Calculated properties

substitutional Ga on the Ir site in amorphous Ir45Ta55, site-averaged
functional: PBEsol on r²SCAN geometries
remark: the same calculation in r2SCAN missed its lab check; a learned potential made the glass; only 2 sites gave a value; sites were chosen for an easy hop of the host's atom
vacancy-assisted diffusion activation energy measured from the Ir self-diffusion value (difference of migration barriers, less the binding to the vacancy): -0.23 eV

the reaction Ru(acac)2(CO)2* → Ru(CH3C(O)CHC(CH2)O)(acac)(CO)2* + H* on Ru(0001) precovered with 5.0 O per nm², 1.59 nm² cell, acac: acetylacetonate
functional: harmonic transition-state theory on RPBE//rev-vdW-DF2
remark: any barrier to entering the layer is left out; may be too fast, as any rise to the separated fragments isn't counted
log10 γ (reaction probability per gas-phase collision with the surface, no blocking by the layer, 300 °C): -18.9